Crystal, Symmetry, Functional, Calculated density [g cm⁻³], Formation energy with respect to competing phases [meV per atom], Atomisation energy per atom [eV atom⁻¹]
Ba4ZrO6, R-3c, r2SCAN meta-GGA, 6.05, 53, 5.90